Relaxed structures from a DFT study of the Σ7 (0001) twist grain boundary in hcp Ti

They can include metastable forms and reference structures, such as a clean host or a free molecule. Learned potentials proposed many of the starting structures, and made any amorphous part.

One form of the boundary (Ti84), relaxed in r2SCAN:
84
Lattice="6.7266 -3.8836 0.0004 6.7266 3.8836 -0.0004 0 -2.1619 27.984" pbc="T T T"
Ti 3.048 0.275 1.144
Ti 7.846 1.949 1.141
Ti 4.963 2.491 1.142
Ti 6.884 -3.055 1.157
Ti 8.808 -0.83 1.158
Ti 5.934 -0.276 1.152
Ti 10.727 1.388 1.159
Ti 8.485 -2.495 3.506
Ti 5.631 -1.926 3.507
Ti 2.697 -1.37 3.502
Ti 10.411 -0.311 3.509
Ti 7.545 0.299 3.489
Ti 4.659 0.814 3.482
Ti 6.54 3.049 3.486
Ti 4.001 -2.498 5.687
Ti 6.902 -3.106 5.771
Ti 11.64 -1.45 5.796
Ti 8.749 -0.825 5.778
Ti 6.008 -0.291 5.787
Ti 3.084 0.314 5.755
Ti 7.821 2.024 5.786
Ti 6.902 -1.86 8.221
Ti 9.81 -1.396 8.237
Ti 12.735 -0.791 8.205
Ti 2.023 -0.257 8.214
Ti 4.914 0.368 8.196
Ti 7.821 0.778 8.206
Ti 4.001 -2.468 8.305
Ti 5.631 -3.04 10.485
Ti 8.485 -2.471 10.486
Ti 11.386 -1.897 10.51
Ti 3.685 -0.771 10.483
Ti 6.54 -0.248 10.506
Ti 9.424 0.288 10.49
Ti 7.545 2.503 10.503
Ti 4.001 -2.47 12.833
Ti 6.884 -1.911 12.835
Ti 9.774 -1.357 12.848
Ti 12.66 -0.806 12.84
Ti 2.081 -0.253 12.834
Ti 4.963 0.31 12.85
Ti 7.846 0.853 12.851
Ti 5.607 -3.017 15.133
Ti 8.49 -2.475 15.134
Ti 0.793 -1.358 15.144
Ti 3.679 -0.807 15.136
Ti 6.569 -0.253 15.149
Ti 11.372 -1.912 15.15
Ti 9.453 0.306 15.151
Ti 5.908 -4.667 17.481
Ti 4.03 -2.453 17.494
Ti 6.914 -1.917 17.478
Ti 9.769 -1.394 17.501
Ti 2.068 -0.268 17.474
Ti 4.968 0.307 17.498
Ti 7.822 0.875 17.499
Ti 3.643 -0.768 19.747
Ti 9.452 0.303 19.679
Ti 5.632 -2.942 19.778
Ti 8.539 -2.532 19.788
Ti 11.431 -1.907 19.77
Ti 0.718 -1.373 19.779
Ti 6.552 -0.305 19.763
Ti 5.632 -4.188 22.198
Ti 10.369 -2.479 22.229
Ti 7.445 -1.874 22.197
Ti 4.704 -1.339 22.206
Ti 1.813 -0.715 22.188
Ti 6.552 0.942 22.213
Ti 9.452 0.334 22.297
Ti 6.914 -5.214 24.498
Ti 8.794 -2.979 24.502
Ti 5.908 -2.463 24.495
Ti 3.042 -1.853 24.475
Ti 10.756 -0.794 24.481
Ti 7.822 -0.238 24.476
Ti 4.968 0.33 24.478
Ti 8.49 -4.656 26.842
Ti 5.607 -4.113 26.842
Ti 2.726 -3.553 26.825
Ti 10.406 -2.439 26.84
Ti 7.519 -1.889 26.831
Ti 4.646 -1.335 26.826
Ti 6.569 0.89 26.827

One form of the boundary (Ti84), relaxed in r2SCAN:
84
Lattice="6.7266 -3.8836 -0.0012 6.7266 3.8836 0 0.3235 -0.5603 27.9701" pbc="T T T"
Ti 8.012 -1.111 1.138
Ti 2.235 0.007 1.142
Ti 7.05 1.657 1.146
Ti 6.085 -3.332 1.152
Ti 5.125 -0.556 1.152
Ti 9.935 1.118 1.155
Ti 4.159 2.218 1.164
Ti 9.249 -2.228 3.514
Ti 6.407 -1.665 3.495
Ti 3.505 -1.084 3.48
Ti 11.224 0.039 3.516
Ti 8.357 0.556 3.48
Ti 5.473 1.081 3.516
Ti 7.358 3.3 3.48
Ti 4.164 2.22 5.691
Ti 6.176 -3.335 5.767
Ti 7.967 -1.028 5.768
Ti 5.075 -0.63 5.767
Ti 2.174 0.019 5.79
Ti 9.979 1.16 5.79
Ti 7.065 1.596 5.789
Ti 5.075 -2.725 8.196
Ti 7.991 -2.289 8.195
Ti 3.254 -0.631 8.217
Ti 6.155 0.017 8.195
Ti 8.879 0.549 8.218
Ti 7.087 2.855 8.218
Ti 10.891 -1.666 8.294
Ti 6.697 -3.323 10.505
Ti 4.821 -1.086 10.505
Ti 7.701 -0.585 10.505
Ti 10.56 0.037 10.469
Ti 2.856 1.078 10.471
Ti 5.806 1.655 10.469
Ti 8.648 2.219 10.49
Ti 5.121 -2.769 12.839
Ti 8.011 -2.229 12.843
Ti 10.887 -1.669 12.821
Ti 3.204 -0.551 12.847
Ti 6.096 0 12.83
Ti 8.968 0.555 12.833
Ti 7.044 2.774 12.833
Ti 6.73 -3.33 15.137
Ti 4.806 -1.111 15.137
Ti 7.678 -0.556 15.141
Ti 10.57 -0.005 15.123
Ti 2.887 1.113 15.149
Ti 5.763 1.673 15.127
Ti 8.653 2.213 15.132
Ti 5.126 -2.775 17.48
Ti 7.968 -2.211 17.502
Ti 10.919 -1.634 17.499
Ti 3.214 -0.593 17.501
Ti 6.073 0.028 17.465
Ti 8.954 0.53 17.465
Ti 7.077 2.767 17.465
Ti 2.883 1.11 19.676
Ti 6.688 -3.411 19.752
Ti 4.895 -1.105 19.752
Ti 7.619 -0.573 19.775
Ti 10.52 0.075 19.753
Ti 5.784 1.733 19.775
Ti 8.699 2.169 19.775
Ti 6.709 -2.152 22.181
Ti 3.795 -1.716 22.18
Ti 11.601 -0.575 22.18
Ti 8.699 0.074 22.203
Ti 5.807 0.472 22.203
Ti 7.598 2.779 22.203
Ti 9.611 -2.776 22.279
Ti 6.416 -3.856 24.49
Ti 8.302 -1.637 24.454
Ti 5.418 -1.112 24.491
Ti 2.551 -0.595 24.454
Ti 10.269 0.528 24.49
Ti 7.368 1.109 24.475
Ti 4.526 1.671 24.456
Ti 9.616 -2.774 26.806
Ti 6.725 -2.214 26.824
Ti 3.84 -1.674 26.815
Ti 11.539 -0.563 26.828
Ti 8.649 0 26.818
Ti 5.762 0.555 26.832
Ti 7.689 2.776 26.818

The cleaved cell (Ti8, net moment 2.3 μB), relaxed in r2SCAN:
8
Lattice="2.8828 -0.5548 0 -0.9609 2.774 0 0 0 31.5533" pbc="T T F"
Ti 1.608 0.562 7.711
Ti 0.327 1.671 9.906
Ti 1.608 0.562 12.315
Ti 0.327 1.671 14.608
Ti 1.608 0.562 16.946
Ti 0.327 1.671 19.238
Ti 1.608 0.562 21.647
Ti 0.327 1.671 23.842
